DFT results

Q: What does r²SCAN give for Mg<sub>4</sub>Ag<sub>3</sub>Zn (space group R-3m, rhombohedral)?
A: The number of 4d electrons per silver atom in filled states is 9.9, the silver 4d band centre (filled states only, Fermi level at zero) is -5.46 eV, the number of 3d electrons per zinc atom in filled states is 10 and the zinc 3d band centre (filled states only, Fermi level at zero) is -7.68 eV.

Q: What does r²SCAN give for Sc<sub>2</sub>Pd<sub>3</sub>Si<sub>2</sub> (space group Pbam, orthorhombic)?
A: The number of 3d electrons per scandium atom in filled states is 1.8, the scandium 3d band centre (filled states only, Fermi level at zero) is -2.25 eV, the number of 4d electrons per palladium atom in filled states is 9.2, the palladium 4d band centre (filled states only, Fermi level at zero) is -3.91 eV, the number of 3p electrons per silicon atom in filled states is 3.1 and the silicon 3p band centre (filled states only, Fermi level at zero) is -3.67 eV.

Q: What does r²SCAN give for MnSc2Se4 (space group Fd-3m)?
A: The number of 3d electrons per manganese atom in filled states is 5.3, the VBM-referenced center of mass of the occupied Mn 3d partial DOS is -2.85 eV, the number of 3d electrons per scandium atom in filled states is 1.6, the number of 4p electrons per selenium atom in filled states is 4.9 and the VBM-referenced center of mass of the occupied Se 4p partial DOS is -2.33 eV.

Q: What does r²SCAN+U give for clinopyroxene CaMnGe<sub>2</sub>O<sub>6</sub>?
A: The number of 3d electrons per manganese atom in filled states is 5.2, the VBM-referenced center of mass of the occupied Mn 3d partial DOS is -2.17 eV, the number of 4s electrons per germanium atom in filled states is 0.5, the VBM-referenced center of mass of the occupied Ge 4s partial DOS is -8.84 eV, the number of 4p electrons per germanium atom in filled states is 1.0 and the VBM-referenced center of mass of the occupied Ge 4p partial DOS is -5.80 eV.